r2SCAN+rVV10 predicts that AlN (wurtzite), Zn content 8.33% and Ti content 8.33% of cation sites ((0001)-oriented film at -3% biaxial strain, single Al40Zn4Ti4N48 special quasirandom structure) has a crystal density of 3.738 g/cm³, an effective frequency of polar phonons polarized perpendicular to c of 684 1/cm and an effective IR-active phonon frequency for E ∥ c of 611 1/cm.